Simulation summary

According to r²SCAN+rVV10, the reaction AlCH3(g) → AlCH3* (adsorption of a growth species) on pristine (112̄0) facet of AlN (cell area 1.07 nm²) (remark: charges from the smooth valence density) has a Bader charge of the adsorbed Al atom of 0.92 e and a Bader charge of the adsorbed C atom of -1.00 e.